Crystal  System  Theory  Remark  ²⁹Si isotropic hyperfine coupling constant [MHz]  A_dip(²⁹Si) (A∥ = A_iso + 2A_dip) [MHz]
beta-silicon nitride  substitutional magnesium on the silicon site adjacent to substitutional oxygen on the nitrogen site, charge 0, spin 1/2, on the N site with 3 Si at a mean 1.74 Å, about C1 symmetry, nucleus: Si with 4 N at 1.72 to 1.74 Å, 1.74 Å from the atom with the most spin, the higher in isotropic coupling's size of 2 such  HSE06  the isotropic part lacks core polarization  28.6  0.25